wurtzite AlN (P6<sub>3</sub>mc), Ge<sub>Al</sub>–Hf<sub>Al</sub> pair, charge -1, spin 1/2, about Cs symmetry, nucleus: Al with 4 N at 1.88 to 1.90 Å, 5.3 Å from the atom with the most spin, mean of 2 alike | r²SCAN on HSE06 geometries | aluminum-27 nuclear quadrupole coupling eQV_zz/h: 1.54 MHz | Voronoi spin population of the atom: 0.004 electrons
TaN (P-6m2), Be in solid solution, rich limits from the elemental reference phases or the onset of spontaneous vacancy formation, neglecting secondary compound phases | RPBE on r²SCAN geometries (remark: the same calculation in r2SCAN missed its lab check; this route is in doubt) | Ta-rich equilibrium activation enthalpy of diffusion via V_Ta, with its most stable site as the zero of energy: 4.43 eV | Q (V_Ta mechanism, equilibrium, N-rich, from the most stable site): 2.53 eV
WCl<sub>6</sub> + CH<sub>3</sub>CH<sub>2</sub>OH → W(CH<sub>3</sub>CH<sub>2</sub>O)Cl<sub>5</sub> + HCl (gas-phase protonolysis) | transition-state theory with Eckart tunneling on PBE0-D3(BJ)//ωB97X-D3(BJ) (ωB97X-V for some structures) (remark: the same calculation in ωB97M-V missed its lab check on rates; part of the path wasn't followed, so the barrier may be higher) | log10 of the bimolecular rate constant in cm³/(molecule·s) at 100 °C (high-pressure limit): -23.2 | log10 of the bimolecular rate constant in cm³/(molecule·s) at 200 °C (high-pressure limit): -21.3 | log10 of the bimolecular rate constant in cm³/(molecule·s) at 300 °C (high-pressure limit): -20.0 | log10 of the bimolecular rate constant in cm³/(molecule·s) at 400 °C (high-pressure limit): -19.1
breaking of the Hf-O bond in a cluster model of HfO<sub>2</sub>, Hf(OH)<sub>3</sub>-OHf(OH)<sub>3</sub>, on reaction with H<sub>2</sub>PO<sub>4</sub>⁻ in the aqueous phase, 3 extra explicit H2O, [etchant] = 1 M, incoming ligand coordinates to the metal first | ωB97M-V/SMD//B3LYP-D4 (remark: this method missed its lab check; the change with temperature is unreliable; the metal has fewer neighbors than in many solids, so may react far more easily than its film; the metal may hold too few waters; ωB97M-V's barriers on metals are below measured ones; forms with a further bridge, which can be much lower, were left out) | Gibbs free energy barrier at 80 °C (largest rise from the reactants or any preceding minimum): 43.2 kJ/mol | log10 of the Eyring rate constant per bond (s⁻¹) at 80 °C and 1 M etchant: 6.5 | Gibbs free energy barrier at 160 °C (largest rise from the reactants or any preceding minimum): 42.7 kJ/mol | log10 of the Eyring rate constant per bond (s⁻¹) at 160 °C and 1 M etchant: 7.8
the reaction MoO2I2* → MoO2I* + I* on Mo(321) precovered with 7.2 CO per nm², 1.11 nm² cell | r²SCAN+rVV10//rev-vdW-DF2 (remark: the same calculation in rev-vdW-DF2 missed its lab check on clean surfaces' barriers; the saddle has no imaginary mode on a rigid slab; the surface itself rearranges; the layer rearranges into a higher form than its reference, and a lower one may exist; the top lies below the separated reactants or products) | TS energy vs. gas-phase reactant: -5.06 eV | transition-state destabilization relative to the clean surface, both energies referenced to the gas (positive = less stable): 2.58 eV
H<sub>2</sub>O_ad + I_ad → HI_ad + OH_ad on HfSi(210) (Si-terminated, b < c < a) | harmonic transition-state theory on optB88-vdW//rev-vdW-DF2 (remark: the same calculation in rev-vdW-DF2 missed its lab check on barriers; a lower minimum lies just before the saddle) | log10 of the forward rate constant in site⁻¹ s⁻¹ at 200 °C and unit coverages: 4.0 | log10 of the forward rate constant in site⁻¹ s⁻¹ at 300 °C and unit coverages: 5.5 | log10 of the forward rate constant in site⁻¹ s⁻¹ at 400 °C and unit coverages: 6.6
polar orthorhombic (Pca21) ZrO2 with Ho on 18.8% of the cation sites and compensating vacancies on 4.69% of the O sites, stress-free, one quasi-random Zr26Ho6O61 cell, single domain, axis 1 the long one and 3 along the polarization as counted from fluorite | DFT-r2SCAN (remark: not checked against measurements; the polar phase is strongly distorted; a more distorted form of the stress-free polar phase is lower) | piezoelectric coefficient e<sub>33</sub>: -0.01 C/m² | piezoelectric coefficient e<sub>31</sub>: 0.48 C/m² | piezoelectric coefficient e<sub>32</sub>: -0.31 C/m² | piezoelectric coefficient e<sub>15</sub>: 0.21 C/m² | piezoelectric coefficient e<sub>24</sub>: 0.81 C/m²
Ti<sub>3</sub>SiC<sub>2</sub> (P6<sub>3</sub>/mmc), point defect Zr<sub>Si</sub> | DFT-r2SCAN | Zr Bader charge: 0.39 e | local magnetic moment on Zr: 0 μ_B | relaxation volume: 7.0 Å3 | closest Zr-Ti contact: 2.77 angstrom | closest Zr-Si contact: 2.98 angstrom
amorphous gallium zinc oxide with an atomic Ga:Zn ratio of 1:5, H on metal at an O vacancy holding one H (charge -1; with two electrons trapped on metals) | DFT-r2SCAN (remark: such values missed their lab check, which had only other elements; a learned potential made the glass; some sites may ionize in a larger cell; some sites aren't minima in HSE06; most sites are probably less stable than at charge +1) | average absolute quadrupolar coupling constant C_Q of H-2, 6 sites bonded to 3 Zn: 0.042 MHz
amorphous In-Ga-Zn-O (In:Ga:Zn = 2:1:3), O atom (bonded to 1 In, 1 Ga and 2 Zn; 3.15 Å from the defect) at an O vacancy holding two H (charge 0; as two H on metals; the missing O was bonded to 3 In and 1 Zn; nearest metals In at 2.0 Å, In at 2.1 Å, Zn at 2.5 Å, In at 2.6 Å and Zn at 3.2 Å) | LAK on r²SCAN geometries (remark: such values missed their lab check; a learned potential made the glass; the sign means little, as η is near 1) | ¹⁷O C_Q: 1.61 MHz
4H-SiC, point defect Ru<sub>Si</sub>, 4H polytype, charge +1, spin 1/2, on the hexagonal site of Si, about C1 symmetry, nucleus: C with 3 Si at 1.90 to 1.91 Å and 1 Ru at 1.95 Å, 1.95 Å from the atom with the most spin, mean of 3 alike | r²SCAN on HSE06 geometries (remark: sensitive to the k-mesh) | Voronoi spin population of the atom: 0.024 electrons
one excess Mg atom in hydrogenated a-SiCN at 21 at.% H, defect charge +2, E<sub>F</sub> at mid-gap, mean over cells (lowest-energy site in each) | DD-PBE0 on r²SCAN geometries (remark: not checked against measurements; the glass is a bond-switching model; the guest binds to a flaw of the glass in some cells) | incorporation energy relative to an isolated Mg atom: -2.01 eV
bixbyite In<sub>2</sub>O<sub>3</sub> (Ia-3), Ga<sub>In</sub>–W<sub>In</sub> pair, charge +3, on the In site with 6 O at 2.13 to 2.23 Å, atom: O with 1 Ga at 2.05 Å, 1 W at 2.10 Å, 2 In at 2.30 to 2.35 Å and 1 O at 2.56 Å, 2.1 Å from the defect | DFT-r2SCAN | ground-state q<sub>Bader</sub>(O): -1.27 e | O Bader charge variation ΔQ with respect to the perfect lattice: 0.02 e
H-covered Si<sub>0.5</sub>Ge<sub>0.5</sub>(100) surface (2×1, 1 H on each dimer atom), etch step (*Si)2Si(OH)2 + H2O(g) + H2O(g) → (*Si)Si(OH)3 + *SiH + H2O(g) (H2O breaking the Si-Si back bond, with a second H2O as the proton's relay; once the site has reacted with 1 H2O), reactant geometry at Si: r(Si–O) = 1.64, 1.65 Å and r(Si–Si) = 2.36, 2.36 Å, scissile bond 2.36 Å, A<sub>cell</sub> = 1.22 nm² | transition-state theory on HSE06-D3(BJ)//r²SCAN+rVV10 (remark: r2SCAN+rVV10 missed its lab check on barriers; one random arrangement of the alloy) | common logarithm of the rate coefficient in s⁻¹ for crossing the barrier from the adsorbed state at 25 °C: -13.8 | common logarithm of the rate coefficient in s⁻¹ for crossing the barrier from the adsorbed state at 250 °C: -3.2 | common logarithm of the rate coefficient in s⁻¹ for crossing the barrier from the adsorbed state at 600 °C: 2.4
second transition state in the aqueous cleavage of the Si-C bond of Si(OH)3-CF3 (a cluster model of a low-k film, as made or after a plasma) by acid hydrolysis with H3O⁺, 3 further explicit waters, etchant at 1 mol/L, associative path; at this point: Si-C breaks and 2 H transfers | B3LYP-D4/C-PCM | d(Si–C) for the bond to the leaving group: 2.882 angstrom | unsigned wavenumber of the imaginary mode: 145 cm⁻¹
reaction RhCp(CO)2* → Rh(CO)2* + (Cp)* on Rh(211) precovered with 7.3 CO per nm², in-plane cell area 1.78 nm² | harmonic transition-state theory on optB88-vdW//rev-vdW-DF2 (remark: the same calculation in rev-vdW-DF2 missed its lab check on clean surfaces' barriers; the barrier may be too high, as the path starts above the reactants' lowest state; may be too fast, as any rise to the separated fragments isn't counted) | decadic logarithm of the forward rate coefficient in s⁻¹ at 200 °C: 3.1 | decadic logarithm of the forward rate coefficient in s⁻¹ at 300 °C: 4.7 | decadic logarithm of the forward rate coefficient in s⁻¹ at 400 °C: 5.8 | log10 of the reactive sticking coefficient at 300 °C, neglecting site blocking by the layer: 0.0
Ni_i in amorphous SrTiO<sub>3</sub>, defect charge +2, E<sub>F</sub> at mid-gap, mean over cells (lowest-energy site in each) | DFT-r2SCAN (remark: not checked against measurements; a learned potential made the glass) | heat of solution relative to bulk Ni: 0.11 eV | incorporation energy relative to an isolated Ni atom: -4.48 eV
alpha-quartz SiO<sub>2</sub>, Al<sub>Si</sub>–As<sub>Si</sub> pair, total magnetization (μB): 0 for q = 0, 1 for q = -1 | r²SCAN + one-dimensional multiphonon theory with HSE06 coupling (remark: one charge is never the lowest (negative U); the carrier changes its orbital on the way; from an extrapolated curve; such values missed their lab check badly, and real capture can be far faster) | direct non-radiative multiphonon capture cross-section for electrons at room temperature, defect initially in charge state 0: 8.9e-15 cm²
near-interface O vacancy in Al<sub>2</sub>SiO<sub>5</sub>/GaN(0001), d = 3.3 Å into a-Al<sub>2</sub>SiO<sub>5</sub> from interface 2 (GaN N face (000-1) / Al<sub>2</sub>SiO<sub>5</sub>), site bonded to 1×Al + 1×Si | HISS (remark: one site in one model; a nearby site is lower; a lower state of another sort isn't counted; includes a wider rearrangement of the stack; a lower structure may be missing; the same calculation in HSE06 missed its lab check) | U_eff = E(q+1) + E(q−1) − 2E(q) at q = +1: -1.52 eV
O-covered Nb(110) at a coverage of 19.6 O atoms/nm², starting from the clean surface, surface area of 0.92 nm² per cell | r²SCAN+rVV10 (remark: a rebuilt layer, which a real surface needn't reach) | average Bader partial charge on added O with 5-fold Nb coordination and at least one bonded Nb more than 0.6 Å above it: -1.33 e | average d(O–Nb) (added O bound to 5 Nb, one or more of which sit over 0.6 Å above it): 2.146 angstrom
unfunctionalized GaN(10-10), ordered monolayer of the sulfonic acid C8H18O3S (R-SO3H → RSO3* + H*, R = octyl, H* on a surface anion) | BEEF-vdW on rev-vdW-DF2 geometries (remark: not checked against measurements; a small difference, which magnifies errors) | reaction energy per additional molecule as coverage goes from 2.43 to 3.04 nm⁻² (negative if favourable): -4.4 eV | reaction energy per additional molecule as coverage goes from 3.04 to 4.06 nm⁻² (negative if favourable): -2.4 eV
F- and NH-terminated amorphous Si<sub>3</sub>N<sub>4</sub> (4.3 and 4.3 per nm², respectively), surface N atom (bonded to H and 2 Si, and to Hf of the adsorbate; 0.8 Å below the adsorbate-free surface's top heavy atom) beside intact adsorbed HfCl4, coverage 0.86 × 10¹⁴ cm⁻² | r²SCAN ΔSCF on r²SCAN+rVV10 geometries (remark: its lab check passed, but had no case like this; one small patch, and a learned potential made the glass; the surface is metastable, as it has a lower form) | E<sub>B</sub>(N 1s) (adsorbate-free surface E<sub>vac</sub> = 0, calibrated to one experimental line): 403.45 eV | N 1s binding energy shift relative to the substrate peak: 0.64 eV | N 1s XPS shift due to initial-state effects, measured from the substrate's own peak: 0.52 eV | core-hole screening contribution to the N 1s BE shift relative to the substrate signal: 0.12 eV
amorphous In-Ga oxide (In:Ga = 3:1), O atom (bonded to 3 In and 1 Ga at 1.96 to 2.24 Å), defect-free, quenched sample 8 | LAK on r²SCAN geometries (remark: such values missed their lab check; a learned potential made the glass) | ¹⁷O C_Q: -3.01 MHz
O vacancy with added H and F near the interface of Si4O5N2 on Si(001), a-Si<sub>4</sub>O<sub>5</sub>N<sub>2</sub> side of interface 1, d = 0.3 Å | DFT-HSE06 (remark: one site in one model; shallow levels aren't counted; its depth differs with its charge) | most stable charge state over the full Si bandgap: 0.00 e